According to LDA+SOC, a sheet of SnAt2 (two layers, parallel, At over Sn) has an ionization energy of 5.06 eV.
According to HSE03, Hf₄C [Pm3̄m, No. 221] has a density of states within about 0.4 eV of the Fermi level of 1.032 states/eV per atom.